First-principles data

Task: estimate the PET-OMAD-S (machine-learned potential) result for Bi1 Sc1 Ta1 (space group I4/mmm) (remark: without LO-TO splitting).
Answer: ω_max(Γ) 243 cm^-1